DFT results

compound; symmetry; theory; result
Y2Ni2S5; R32; r²SCAN+rVV10; "density 3.93 g cm⁻³; energy above the lowest-energy combination of other phases 117 meV/atom; cohesive energy of the solid 5.22 eV atom⁻¹; density of states at the Fermi level 0.11 per eV per atom"
monoclinic Ru2P2Se; P21; r²SCAN+rVV10; "density 7.48 g cm⁻³; density of states at the Fermi level 0.22 per eV per atom"
trigonal ZnGa2HfS6; P-31m; r²SCAN+rVV10; "density 5.13 g cm⁻³; energy above the lowest-energy combination of other phases 222 meV/atom; cohesive energy of the solid 4.23 eV atom⁻¹"
SnNbSe4; C2/m; r²SCAN+rVV10; "density 6.36 g cm⁻³; energy above the lowest-energy combination of other phases 132 meV/atom; cohesive energy of the solid 4.10 eV atom⁻¹; density of states at the Fermi level 0.39 per eV per atom"
tetragonal Pd8Si; P4/mmm; r²SCAN; "density 10.78 g cm⁻³; energy above the lowest-energy combination of other phases 7 meV/atom; cohesive energy of the solid 4.43 eV atom⁻¹; density of states at the Fermi level 0.75 per eV per atom"
Y3Zr2N4; P-3m1; r²SCAN+rVV10; "density 6.17 g cm⁻³; energy above the lowest-energy combination of other phases 44 meV/atom; cohesive energy of the solid 6.70 eV atom⁻¹; density of states at the Fermi level 0.22 per eV per atom"
Li26AgBi9; P-62m; r²SCAN+rVV10; "density 4.82 g cm⁻³; energy above the lowest-energy combination of other phases 7 meV/atom; cohesive energy of the solid 2.49 eV atom⁻¹"
monoclinic BaYNiO4; P21/c; r²SCAN+U; "density 5.58 g cm⁻³; energy above the lowest-energy combination of other phases 143 meV/atom"
tetragonal Ag2HgGeTe4; I-42m; r²SCAN+rVV10; "density 6.55 g cm⁻³; energy above the lowest-energy combination of other phases 12 meV/atom; cohesive energy of the solid 2.73 eV atom⁻¹; density of states at the Fermi level 0.02 per eV per atom"
triclinic BaIn2ZrSe6; P-1; r²SCAN; "density 5.00 g cm⁻³; energy above the lowest-energy combination of other phases 43 meV/atom; cohesive energy of the solid 4.09 eV atom⁻¹"
orthorhombic ordered Ta0.5Nb0.5Ir4; Amm2; revTPSS; "density 20.73 g cm⁻³; density of states at the Fermi level 0.44 per eV per atom"
triclinic YAu2InSe5; P-1; r²SCAN+rVV10; "density 6.66 g cm⁻³; energy above the lowest-energy combination of other phases 37 meV/atom; cohesive energy of the solid 3.93 eV atom⁻¹"
triclinic AuSbO2; P-1; r²SCAN+rVV10; "density 10.13 g cm⁻³; energy above the lowest-energy combination of other phases 66 meV/atom; cohesive energy of the solid 4.19 eV atom⁻¹; density of states at the Fermi level 0.08 per eV per atom"
orthorhombic NiAl3SiN5; Pmna; r²SCAN; "density 3.92 g cm⁻³; energy above the lowest-energy combination of other phases 63 meV/atom; cohesive energy of the solid 5.62 eV atom⁻¹"
tetragonal (ClF6)(BF4); P4/n; r²SCAN; "density 2.64 g cm⁻³; energy above the lowest-energy combination of other phases -6 meV/atom; cohesive energy of the solid 2.70 eV atom⁻¹"
Ti3VFe4Sb4; P-43m; r²SCAN; "density 7.07 g cm⁻³; energy above the lowest-energy combination of other phases 36 meV/atom; cohesive energy of the solid 4.27 eV atom⁻¹; density of states at the Fermi level 0.50 per eV per atom"